Calculated properties

When SnGe3SeTe3 (space group Pm) (-1% biaxial strain in the (001) plane) is calculated with rVV10, the energy difference ΔE with respect to the unstrained lattice is 1.276 meV/atom and the mean biaxial stress (tension positive) is -0.692 GPa.